{"formula": "ordered Mg0.75Cd0.25S", "sg": "P-43m", "case": "Hg_Cd defect, site fraction 1/8", "xc": "SevenNet-0 (machine-learned potential)", "energy of substitution [eV]": 1.1}
{"formula": "Zr2Ta2MoC5", "sg": "Cm", "case": "B_C defect (next to 6 Ta), site fraction 1/15", "xc": "DFT (r2SCAN)", "energy of substitution [eV]": 0.0}
{"formula": "TaNb2VN4", "sg": "P-6m2", "case": "Ti_V defect, site fraction 1/4", "xc": "PET-OMat-S (machine-learned potential)", "energy of substitution [eV]": -1.1}
{"formula": "La5Co2Sn", "sg": "Fmmm", "case": "Mn_Co defect, site fraction 1/8", "xc": "PET-OMat-S (machine-learned potential)", "energy of substitution [eV]": 0.7}
{"formula": "sulphotsumoite (Bi3Te2S)", "case": "Pt_Bi defect (next to 3 S), site fraction 1/18", "xc": "r2SCAN+rVV10", "energy of substitution [eV]": 1.5}
{"formula": "CaAg6Al6", "sg": "C2/m", "case": "In substituting for Ag (site 3 of 3), 1 in 12", "xc": "DFT (r2SCAN)", "remark": "doubtful", "energy of substitution [eV]": 0.7}
{"formula": "Mg5PdZn2", "sg": "Fmmm", "case": "Cu_Pd defect, site fraction 1/4", "xc": "hybrid DFT (HSE06)", "energy of substitution [eV]": 1.7}
{"formula": "ordered Ge0.9375Si0.0625", "sg": "Fmm2", "case": "Ga_Ge defect (site 4 of 5), site fraction 1/30", "xc": "PET-OMat-S+D3(BJ) (machine-learned potential)", "energy of substitution [eV]": 0.2}